crystal  system  theory  remark  ²⁹Si isotropic hf coupling (Axx + Ayy + Azz)/3 [MHz]  ²⁹Si anisotropic hyperfine parameter b (with A∥ = a + 2b) [MHz]
Si-I  Pt_Si–Se_Si, charge 0, spin 1, about C3v symmetry, nucleus: Si with 3 Si at 2.34 to 2.36 Å and 1 Se at 2.42 Å, 3.92 Å from the atom with the most spin, mean of 3 alike  PBEsol on HSE06 geometries  the ground state is unsure; a mean over unlike nuclei or directions; not a gapped ground state in this method; sensitive to the k-mesh; rough, as it's sensitive to the k-mesh; the isotropic part lacks core polarization  -7.56  -4.01